We ran DFT (r2SCAN) on Co9AgSn2 (P-3m1) and found that its net spin moment is 1.23 μ_B/atom.
We ran hybrid DFT (HSE06) on Y5CoAg4 (P4/mmm) and found that its net spin moment is 0.11 μ_B/atom.